Formula; Symmetry; System; experiment; Functional; Remark; Result
LiTi2As3; P-4m2; -; -; DFT (PBEsol); -; wavenumber of the lowest-lying optical phonon at the Brillouin zone centre (negative if imaginary) 78.83 cm⁻¹
CdTa2O6; C2/m; -; -; DFT (r2SCAN); without LO-TO splitting; ω_max(Γ) 853 cm⁻¹
WP2; C2/m; uniaxially strained by +3% along [100], zero transverse strain; -; revTPSS; -; DOS within ~0.2 eV of EF 0.319 states/eV per atom
palmierite-type Sr3V2O8; -; -; optical gap = 3.85 eV (rhombohedral, fundamental absorption boundary, optical absorption); vdW-DF2; -; calculated Eg 3.37 eV